Simulation summary

We ran r²SCAN+rVV10 on the RbSe$_{2}$Tb (10-11) surface (R-3m, #166) (terminated by half a layer of Rb over Se) and found that its outward shift δz of outer Rb atoms with respect to mid-slab is 0.21 angstrom.
When the (111) surface of ScAu (Pm-3m) (ending in half a plane of Au over Sc) is calculated with r²SCAN, the outward shift δz of outer Au atoms with respect to mid-slab is -0.40 angstrom.